Calculated properties

clean C(100)-(2×1) surface of diamond, with symmetric dimers, after uptake of 23.7 O atoms/nm², 1.01 nm² slab cell by r2SCAN+rVV10 (remark: a rebuilt layer, which a real surface needn't reach; from a provisional projection; r2SCAN+rVV10's magnetism here may be an artefact) → ICOHP(O-C), mean for added O bonded to 2 C -13.06 eV, mean BO(O–C) by ICOBI, added O bonded to 2 C 0.96